First-principles data

Compound	System	Functional	Remark	Result
H-terminated 4H-SiC(0001) (one H per surface Si atom)	reaction Si-H* + MoF6 → Si-MoF5* + HF, lateral cell area: 0.98 nm²	r²SCAN+rVV10	its electronic state is in doubt; on the hexagonally stacked one of this polytype's two terraces	QTAIM charge of the reacting Si atom at the transition state 2.15 e; QTAIM charge of the reacting H atom at the transition state 0.58 e; QTAIM charge of the reacting Mo atom at the transition state 2.83 e; QTAIM charge of the reacting F atom at the transition state -0.70 e
amorphous SiO2 with 4.1 OH per nm²	reaction C8H11O2Si* + H2O → C8H12O3Si + H* at a full inhibitor layer of trimethoxy(phenyl)silane (bound by SiPh(OMe)3 + H* → SiC8H11O2* + CH4O; 2.1 per nm²), 1.45 nm² cell	r²SCAN+rVV10	one patch of a glass that a learned potential made; the slab has a lower form	QTAIM charge of the reacting Si atom at the transition state 3.22 e; QTAIM charge of the reacting H atom at the transition state 0.66 e